DFT results

Q: What does HSE06 give for Ce substituting for V in CaV2O5 [Pmmn] (1 in 8)?
A: The calculated occupied-unoccupied gap is 2.823 eV, the cell spin magnetic moment is 1 μ_B and the maximum local spin moment is 0.710 μ_B.